Calculations on an O atom (neighbours Zn at 1.96 Å (which has 5 O), In at 2.10 Å (6 O), In at 2.22 Å (6 O)) in amorphous In-Ga-Zn-O (In:Ga:Zn = 3:1:2) (melt-quench model no. 6, without defects, 1 eV smearing, energy calibration from the experimental ZnO peak position) with LAK with a full core hole on r²SCAN geometries (remark: such values missed their lab check; a learned potential made the glass) yield a X-ray absorption onset E_onset at the O K edge (0.25 Mb criterion) of 530.98 eV, a center of gravity of the O K-edge absorption from 528 to 548 eV of 538.45 eV, an energy position of peak 1 of 4 in the O K-edge X-ray absorption near-edge structure of 532.4 eV, an energy of the 2nd of 4 peaks in the O K-edge XANES of 533.6 eV, a photon energy at the 3rd of 4 O K-edge absorption maxima of 537.8 eV and an O K-edge XAS peak position (4th of 4 peaks) of 541.6 eV.

With r²SCAN with a full core hole, we obtain for an O atom (neighbours Ga at 1.95 Å (which has 5 O), Ga at 1.99 Å (5 O), Ga at 2.01 Å (5 O), Ga at 2.08 Å (6 O)) in amorphous In-Ga-Zn oxide (In:Ga:Zn = 1:4:1) (defect-free, quenched sample 2, 1 eV broadening, energy scale calibrated to ZnO's measured peak) (remark: such values missed their lab check; a learned potential made the glass) a X-ray absorption onset E_onset at the O K edge (0.25 Mb criterion) of 533.06 eV, a center of gravity of the O K-edge absorption from 528 to 548 eV of 539.07 eV, an energy position of peak 1 of 2 in the O K-edge X-ray absorption near-edge structure of 534.8 eV and an energy of the 2nd of 2 peaks in the O K-edge XANES of 540.9 eV.

Calculations on an O atom (neighbours Zn at 1.97 Å (which has 4 O), In at 2.07 Å (5 O), Zn at 2.08 Å (5 O)) in a-InZnO (In:Zn = 1:5) (melt-quench model no. 6, without defects, 1 eV smearing, energy calibration from the experimental ZnO peak position) with r²SCAN with a full core hole (remark: such values missed their lab check; a learned potential made the glass) yield a X-ray absorption onset E_onset at the O K edge (0.25 Mb criterion) of 531.17 eV, a center of gravity of the O K-edge absorption from 528 to 548 eV of 538.07 eV, an energy position of peak 1 of 3 in the O K-edge X-ray absorption near-edge structure of 533.6 eV, an energy of the 2nd of 3 peaks in the O K-edge XANES of 538.0 eV and a photon energy at the 3rd of 3 O K-edge absorption maxima of 546.4 eV.

Calculations on an O atom (neighbours Ga at 1.85 Å (which has 4 O), Zn at 2.10 Å (4 O), In at 2.22 Å (5 O), In at 2.25 Å (5 O)) in amorphous InGaZnO4 of low density (5.24 g/cm³) (defect-free, quenched sample 7, 1 eV broadening, energy scale calibrated to ZnO's measured peak) with r²SCAN with a full core hole (remark: such values missed their lab check; a learned potential made the glass) yield a X-ray absorption onset E_onset at the O K edge (0.25 Mb criterion) of 532.15 eV, a center of gravity of the O K-edge absorption from 528 to 548 eV of 538.50 eV, an energy position of peak 1 of 4 in the O K-edge X-ray absorption near-edge structure of 533.8 eV, an energy of the 2nd of 4 peaks in the O K-edge XANES of 537.2 eV, a photon energy at the 3rd of 4 O K-edge absorption maxima of 539.3 eV and an O K-edge XAS peak position (4th of 4 peaks) of 541.6 eV.

With r²SCAN with half a core hole, we obtain for the mean spectrum of 8 random O atoms in amorphous In-Ga-Zn-O (In:Ga:Zn = 1:2:1) (melt-quench model no. 7, without defects, 1 eV smearing, energy calibration from the experimental ZnO peak position) (remark: such values missed their lab check; a learned potential made the glass) a X-ray absorption onset E_onset at the O K edge (0.25 Mb criterion) of 532.30 eV, a center of gravity of the O K-edge absorption from 528 to 548 eV of 539.02 eV and an O K-edge NEXAFS peak energy (sole peak) of 537.8 eV.

With r²SCAN with half a core hole, we obtain for an O atom (of a hydroxyl; neighbours Ga at 1.87 Å (which has 5 O), In at 2.19 Å (5 O); H at 0.978 Å; 0.98 Å from the defect) at interstitial H (charge +1; as a hydroxyl; nearest metals Ga at 2.4 Å, Ga at 2.5 Å, In at 2.7 Å, Ga at 2.8 Å and Ga at 3.0 Å) in a-InGaO (In:Ga = 1:5) (1 eV broadening, energies calibrated against the measured ZnO peak) (remark: such values missed their lab check; a learned potential made the glass) a X-ray absorption onset E_onset at the O K edge (0.25 Mb criterion) of 534.15 eV, a center of gravity of the O K-edge absorption from 528 to 548 eV of 540.13 eV and an O K-edge NEXAFS peak energy (sole peak) of 539.7 eV.

Calculations on an O atom (neighbours Zn at 2.02 Å (which has 4 O), Zn at 2.02 Å (4 O), Zn at 2.05 Å (4 O), In at 2.15 Å (5 O); 1.66 Å from the defect) at an O vacancy (charge +2; the missing O was bonded to 1 In and 3 Zn; nearest metals Zn at 1.8 Å, In at 2.5 Å, Zn at 2.5 Å, Zn at 2.6 Å and In at 3.3 Å) in a-InZnO (In:Zn = 1:2) (1 eV broadening, energies calibrated against the measured ZnO peak) with r²SCAN with a full core hole (remark: such values missed their lab check; a learned potential made the glass; includes a lasting rearrangement of the glass) yield a X-ray absorption onset E_onset at the O K edge (0.25 Mb criterion) of 531.38 eV, a center of gravity of the O K-edge absorption from 528 to 548 eV of 538.50 eV, an energy position of peak 1 of 3 in the O K-edge X-ray absorption near-edge structure of 532.3 eV, an energy of the 2nd of 3 peaks in the O K-edge XANES of 535.9 eV and a photon energy at the 3rd of 3 O K-edge absorption maxima of 546.3 eV.

With r²SCAN with half a core hole, we obtain for an O atom (neighbours Ga at 1.87 Å (which has 5 O), In at 2.10 Å (5 O), In at 2.17 Å (6 O), In at 2.47 Å (6 O)) in a-InGaO (In:Ga = 1:2) (melt-quench model no. 5, without defects, 1 eV smearing, energy calibration from the experimental ZnO peak position) (remark: such values missed their lab check; a learned potential made the glass) a X-ray absorption onset E_onset at the O K edge (0.25 Mb criterion) of 531.91 eV, a center of gravity of the O K-edge absorption from 528 to 548 eV of 538.93 eV, an energy position of peak 1 of 3 in the O K-edge X-ray absorption near-edge structure of 533.6 eV, an energy of the 2nd of 3 peaks in the O K-edge XANES of 535.3 eV and a photon energy at the 3rd of 3 O K-edge absorption maxima of 539.1 eV.